compound  symmetry  case  functional  remark  emission bandwidth at 300 K for electron capture by a center of charge +1 [eV]
tetragonal BaTiO3  P4mm  Pd on Ba's site  HSE06  the perfect host is probably unstable at 0 K  0.68
magnesium aluminium oxide spinel  #227  Pt replacing Mg (PtMg)  HSE06  -  0.75